Computed values

The (2 2 1) face of L12 ScPt3 was studied in DFT (PBEsol), where its workfunction equals 4.61 eV.
Ce4Te3 [I-43d] was studied in r2SCAN+rVV10, where its V/N equals 30.7 A^3/atom.
Within hybrid DFT (HSE06), the copper magnesium gallium sulfide CuMg2GaS4 [I-4] is found to have a calculated direct gap E_g^dir of 2.99 eV.
Within r2SCAN+rVV10, the bismuth aluminum sulfide BiAl2S4 [P4/nnc] is found to have a heat of formation of -1.04 eV/atom.
Ga10Ge2O19 [Cmc21] was studied in the study of doping limits (r2SCAN, against HSE06's band edges), where its n-type doping limit below the CBM equals 0.48 eV and its VBM-referenced Fermi energy at the hole-doping limit equals 2.62 eV.
the sodium tin antimonide Na3SnSb3 [P2_1/c] was studied in r2SCAN+rVV10, where its total magnetic moment per atom equals 0.00 μ_B/atom.
CuAlSnS4 [Imma] was studied in the study of doping limits (r2SCAN, against HSE06's band edges), where its n-type doping limit below the CBM equals -0.02 eV and its VBM-referenced Fermi energy at the hole-doping limit equals 0.62 eV.
the molybdenum boride Mo3B4 [Immm] was studied in DFT (r2SCAN), where its heat of formation equals -0.43 eV/atom.
CaV5O7 [P21] was studied in r2SCAN+U, where its largest atomic magnetic moment equals 2.10 Bohr magnetons, its J_s equals 0.00 T and its energy change from FM to the most stable non-FM ordering equals -162 meV per magnetic atom.
Within r2SCAN+rVV10, the calcium lead chloride CaPbCl4 [C2/m] is found to have a rigidity modulus of 9 GPa and a Young's modulus of 23 GPa.
Within the study of a defect (r2SCAN+rVV10, against HSE06's band edges), a zinc interstitial defect (Zn_i) in Cu2CdGeTe2Se2 [C2] is found to have a defect formation energy at mid-gap under the most favorable growth conditions of 2.28 eV and an interstitial E_f at E_F = E_g/2 (elemental chemical potential) of 1.13 eV.
the barium indium gallium oxide Ba2InGaO5 [Imma] was studied in r2SCAN+rVV10, where its calculated band gap equals 2.07 eV.
ZnIn2GeN4 [Pc] was studied in DFT (r2SCAN), where its total magnetic moment per atom equals 0.00 μ_B/atom.
Within hybrid DFT (HSE06), Cu2ZnSiSeS3 [Cm] is found to have a calculated direct gap E_g^dir of 2.28 eV and a calculated SOC-corrected band gap of 2.27 eV.
Within hybrid DFT (HSE06), KAgTe [P4/nmm] is found to have a calculated direct gap E_g^dir of 1.67 eV and a calculated SOC-corrected band gap of 1.43 eV.
the praseodymium palladium oxide Pr2Pd2O7 [Fd-3m] was studied in DFT (r2SCAN), where its volumetric mass density equals 7.07 g/cm^3 and its energy relative to the most stable decomposition products equals -31 meV/atom.
the indium hafnium nitride InHf3N2 [P6_3/mmc] was studied in r2SCAN+rVV10, where its incompressibility equals 188 GPa.
Within DFT (r2SCAN), the barium palladium phosphide BaPd4P2 [P4_2/mnm] is found to have an incompressibility of 108 GPa.
V2GaC MAX phase was studied in DFT (r2SCAN), where its V/N equals 11.8 A^3/atom.
the scandium tin telluride Sc4SnTe3 [I4/mmm] was studied in r2SCAN+rVV10, where its rigidity modulus equals 40 GPa and its Young's modulus equals 100 GPa.
Within a learned potential, on slabs that it relaxed and DFT didn't, TiTa8 [I4/mmm] (face: (0 0 1)) is found to have a Wulff-averaged surface energy from slabs optimized by a machine learning interatomic potential without DFT relaxation of 2.76 J m-2, a surface area share of the dominant form in the equilibrium morphology (slabs relaxed by ML potential, not DFT) of 36 %, a flatness of the equilibrium crystal shape from slabs relaxed with a machine-learning potential rather than DFT of 1, an elongation of the Wulff construction from slabs optimized with a machine learning interatomic potential but not with DFT of 1.02, a sphericity of the equilibrium crystal shape from slabs relaxed with a machine-learning potential rather than DFT of 0.96 and an area fraction of {001} facets in the Wulff shape (MLIP-relaxed slabs, no DFT relaxation) of 3.2 %.
Within DFT (r2SCAN), ThCu5Sn [Pnma] is found to have a rigidity modulus of 51 GPa and a Young's modulus of 134 GPa.
Within DFT (r2SCAN), the cesium silver tantalum selenide Cs2AgTaSe4 [Fddd] is found to have a static permittivity ε_s in the screened Coulomb potential of a point charge of 6.8.
Within DFT (r2SCAN), a neutral vacancy on the nitrogen sublattice (V_N) in antiperovskite manganese nickel nitride is found to have a vacancy-induced change in total magnetic moment of 0.00 Bohr magnetons.